| formula | case | functional | remark | formation energy of substitutional N at the Ti site relative to NH3(g) − 3/2 H2(g) and Ti(s) [eV] |
|---|---|---|---|---|
| N in place of one Ti atom 4.2 Å below the Al-terminated γ-TiAl(110) surface | indices of the four-atom cell, N relaxes off the site | BEEF-vdW on rescaled rev-vdW-DF2 geometries | the same calculation in rev-vdW-DF2 missed its lab check on pure metals | 0.75 |